Calculated properties

We ran optB88-vdW//r2SCAN+rVV10 on the reaction [C2H3O2]* + Mo(NtBu)2(NMe2)2 → NMe2* + [C2H3O2]Mo(NtBu)2(NMe2) (Mo(NtBu)2(NMe2)2 = bis(tert-butylimido)bis(dimethylamido)molybdenum) at a full inhibitor layer of acetic acid (bound by AcOH + OH* → C2H3O2* + H2O; 3.4 per nm²) on amorphous SiO2 with 4.1 OH per nm² (1.45 nm² cell) (remark: not checked against measurements; from a constrained structure, not a true saddle; one patch of a glass that a learned potential made; the slab has a lower form) and found that its energy of the transition state with respect to the separated reactants is 0.06 eV and its surface reaction barrier starting from the adsorbed state is 1.24 eV.
We ran r2SCAN+rVV10 on the reaction Hf(NEtMe)4 → Hf(NEtMe)3* + NEtMe* (Hf(NEtMe)4 = tetrakis(ethylmethylamido)hafnium) at a full inhibitor layer of acetylacetone (enol) (bound by Hacac → C5H7O2* + ½ H2; 2.5 per nm²), less one molecule per cell, on Ru(0001) (clean surface) (simulation cell cross-section 1.57 nm²) (remark: not checked against measurements; from a constrained structure, not a true saddle) and found that its energy of the transition state with respect to the separated reactants is -0.14 eV, its surface reaction barrier starting from the adsorbed state is 1.25 eV and its ΔE_TS, inhibited minus uninhibited surface, each at its best site is 2.94 eV.
We ran r2SCAN+rVV10 on the reaction HfCp(NMe2)3 → Hf(C5H5)(NMe2)2* + NMe2* (HfCp(NMe2)3 = (cyclopentadienyl)tris(dimethylamido)hafnium) at a full inhibitor layer of ethanol (bound by EtOH → C2H5O* + ½ H2; 6.7 per nm²), less one molecule per cell, on W(110) (clean surface) (simulation cell cross-section 1.48 nm²) (remark: not checked against measurements; a higher saddle may lie on the way; an unconfirmed saddle; the reference layer relaxed to a lower form) and found that its energy of the transition state with respect to the separated reactants is 2.58 eV, its surface reaction barrier starting from the adsorbed state is 3.38 eV and its ΔE_TS, inhibited minus uninhibited surface, each at its best site is 5.54 eV.
When the reaction N-H* + Ru(dmpd)2 → N-Ru(dmpd)* + Hdmpd (Ru(dmpd)2 = bis(2,4-dimethylpentadienyl)ruthenium) at a full inhibitor layer of acetic acid (bound by AcOH + NH2* → C2H3O2* + NH3; 4.3 per nm²), less one molecule per cell, on amorphous Si3N4 surface with 4.3 NH2 nm⁻² and 4.3 NH nm⁻² (simulation cell cross-section 1.16 nm²) is calculated with rev-vdW-DF2//r2SCAN+rVV10 (remark: not checked against measurements; a spectator ligand has slipped on or left its metal; its edge-sharing tetrahedra may be unusually reactive; one patch of a glass that a learned potential made; the slab has a lower form), the energy of the transition state with respect to the separated reactants is 2.33 eV, the surface reaction barrier starting from the adsorbed state is 3.05 eV, the ΔE_TS, inhibited minus uninhibited surface, each at its best site is 1.96 eV and the energy of the adsorbed products relative to the separated reactants is 1.44 eV.
When the reaction O-H* + BCl3 → O-BCl2* + HCl on amorphous Al2O3 with 7.2 OH/nm² (simulation cell cross-section 1.11 nm²) is calculated with optB88-vdW//r2SCAN+rVV10 (remark: r2SCAN+rVV10 missed its lab check on barriers; a lower path may exist; one patch of a glass that a learned potential made; other bonds change too; the saddle may be that of another motion; the slab has a lower form), the energy of the transition state with respect to the separated reactants is -1.04 eV.
When the reaction [C2H3O2]* + Mo(MeCp)(CO)2(NO) → [C2H3O2]Mo(MeCp)(CO)(NO)* + CO (Mo(MeCp)(CO)2(NO) = dicarbonyl(methylcyclopentadienyl)(nitrosyl)molybdenum) at a full inhibitor layer of acetic acid (bound by AcOH → C2H3O2* + ½ H2; 5.6 per nm²) on bare TiN(100) slab (simulation cell cross-section 1.78 nm²) is calculated with r2SCAN+rVV10 (remark: not checked against measurements; a higher saddle may lie on the way; an unconfirmed saddle; other bonds change too), the energy of the transition state with respect to the separated reactants is 1.74 eV and the surface reaction barrier starting from the adsorbed state is 2.25 eV.
When the reaction [C4H10O3P]H* + Ru(EtCp)2 → [C4H10O3P]Ru(EtCp)* + EtCpH (Ru(EtCp)2 = bis(ethylcyclopentadienyl)ruthenium) at a full inhibitor layer of butylphosphonic acid (bound by BuPO3H2 + OH* → PC4H10O3* + H2O; 3.3 per nm²) on amorphous HfO2 with 6.7 OH/nm² (simulation cell cross-section 1.19 nm²) is calculated with optB88-vdW//r2SCAN+rVV10 (remark: not checked against measurements; from a constrained structure, not a true saddle; one patch of a glass that a learned potential made), the energy of the transition state with respect to the separated reactants is 1.69 eV and the surface reaction barrier starting from the adsorbed state is 2.75 eV.